Task: estimate the r²SCAN result for sinoite (Si$_{2}$ON$_{2}$).
Answer: lattice thermal conductivity anisotropy κ$_{max}$/κ$_{min}$ at 300 K (r2SCAN) 1.3 and κ$_{lat}$ along the lowest-conductivity axis (T = 300 K, r²SCAN) 76.11 W m-1 K-1